First-principles data

Crystal & System & Method & Remark & Mean initial-state Ti 2p core-level shift (CLS) in binding energy due to the defect for 6 atoms at 2.2 Å from its centre [eV] & Defect-induced N 1s BE shift in the initial-state approximation (one atom, 2.9 Å from the defect center) [eV] & Mean initial-state N 1s core-level shift (CLS) in binding energy due to the defect for 10 atoms at 3.0 Å from its centre [eV] \\
\hline
amorphous HfO2 between TiN(001) electrodes & N vacancy (4.2 Å into the electrode from the electrode's outer plane; nearest its centre are Ti at 2.2 Å, Ti at 2.2 Å and Ti at 2.2 Å) in a stack & PBEsol on r2SCAN geometries & atoms' shifts narrowly missed their lab check; one small model of the interface; the stack has a lower, rebuilt form & -0.30 & 0.03 & 0.03 \\